| crystal | case | theory | remark | result |
|---|---|---|---|---|
| amorphous HfO2 with 6.7 OH per nm², after adsorbing 3.3 HF per nm² | reaction HF(g) → HF(surface, split or whole), 1.20 nm² cell | RPBE//r2SCAN+rVV10 | not checked against measurements; a rebuilt layer, which a real surface needn't reach; one patch of a glass that a learned potential made | cumulative average reaction energy up to this coverage, starting from zero -0.99 eV; mean energy change of the reaction on going from 1.7 nm⁻² to this coverage -0.74 eV |
| initially bare Cu(100), after adsorbing 11.8 N per nm² | reaction N(g) → N(surface), 1.01 nm² cell | rev-vdW-DF2//r2SCAN+rVV10 | r2SCAN+rVV10 missed its lab check; the slab may be too thin | cumulative average reaction energy up to this coverage, starting from zero -4.32 eV |
| Si(111), with one Cl on each top Si atom, after replacing 7.8 Cl per nm² by F | reaction Cl(surface) + 1/2 F2(g) → F(surface) + 1/2 Cl2(g), 1.15 nm² cell | r2SCAN+rVV10 | this method missed its lab check on metals | cumulative average reaction energy up to this coverage, starting from zero -2.02 eV |
| rearranged form of amorphous InGaZnO4 with OH, after adsorbing 6.9 HCl per nm² | reaction HCl(g) → HCl(surface, split or whole), 1.16 nm² cell | r2SCAN+rVV10 | not checked against measurements; a rebuilt layer, which a real surface needn't reach; one patch of a glass that a learned potential made | cumulative average reaction energy up to this coverage, starting from zero -1.47 eV; mean energy change of the reaction on going from 5.2 nm⁻² to this coverage -1.27 eV |
| initially clean a-Al2O3 after O → 2 Cl exchange at 2.7 O sites per nm² | reaction O(surface) + 2 HCl(g) → 2 Cl(surface) + H2O(g), 1.11 nm² cell | RPBE//r2SCAN+rVV10 | not checked against measurements; a rebuilt layer, which a real surface needn't reach; one patch of a glass that a learned potential made | cumulative average reaction energy up to this coverage, starting from zero -1.05 eV; mean energy change of the reaction on going from 0.9 nm⁻² to this coverage -0.72 eV |
| Mo(100) slab, initially bare, with Cl surface coverage of 20.2 atoms per square nanometre | reaction Cl(g) → Cl(surface), 0.79 nm² cell | r2SCAN+rVV10 | this method missed its lab check; a rebuilt layer, which a real surface needn't reach; r2SCAN+rVV10's magnetism here may be an artefact | cumulative average reaction energy up to this coverage, starting from zero -3.32 eV |
| HBr-covered MgO(100) (2.8 HBr/nm², initially bare) | reaction HBr(g) → HBr(surface, split or whole), 1.41 nm² cell | RPBE//r2SCAN+rVV10 | not checked against measurements; a rebuilt layer, which a real surface needn't reach | cumulative average reaction energy up to this coverage, starting from zero -0.83 eV; mean energy change of the reaction on going from 0.7 nm⁻² to this coverage -0.79 eV |
| initially bare Al(110), after adsorbing 4.4 Br per nm² | reaction 1/2 Br2(g) → Br(surface), 0.90 nm² cell | RPBE//r2SCAN+rVV10 | r2SCAN+rVV10 missed its lab check | cumulative average reaction energy up to this coverage, starting from zero -1.69 eV; mean energy change of the reaction on going from 2.2 nm⁻² to this coverage -1.61 eV |
| 4H-SiC(0001), with one H on each top Si atom, after adsorbing 2.0 O per nm² | reaction 1/2 O2(g) → O(surface), 0.98 nm² cell | RPBE//r2SCAN+rVV10 | r2SCAN+rVV10 missed its lab check on metals; a rebuilt layer, which a real surface needn't reach; on the hexagonally stacked one of this polytype's two terraces | cumulative average reaction energy up to this coverage, starting from zero -3.01 eV; mean energy change of the reaction on going from 1.0 nm⁻² to this coverage -3.06 eV |
| initially bare (-111) surface of monoclinic ZrO2 with sulfur replacing 6.8 oxygen atoms per square nanometer | reaction O(surface) + H2S(g) → S(surface) + H2O(g), 1.33 nm² cell | RPBE//r2SCAN+rVV10 | not checked against measurements | cumulative average reaction energy up to this coverage, starting from zero 0.40 eV; mean energy change of the reaction on going from 5.3 nm⁻² to this coverage 0.79 eV |
| AlN(10-10) from a bare start, with 4.3 N per nm² substituted, each by 3 Br | reaction N(surface) + 3 HBr(g) → 3 Br(surface) + NH3(g), 0.93 nm² cell | RPBE//r2SCAN+rVV10 | not checked against measurements; a rebuilt layer, which a real surface needn't reach | cumulative average reaction energy up to this coverage, starting from zero -2.16 eV; mean energy change of the reaction on going from 3.2 nm⁻² to this coverage -0.77 eV |
| initially bare cubic TaN(100), after adsorbing 20.8 Cl per nm² | reaction Cl(g) → Cl(surface), 0.77 nm² cell | RPBE//r2SCAN+rVV10 | not checked against measurements; a rebuilt layer, which a real surface needn't reach; r2SCAN+rVV10's magnetism here may be an artefact; the slab may be too thin; the starting surface has a lower form | cumulative average reaction energy up to this coverage, starting from zero -3.01 eV |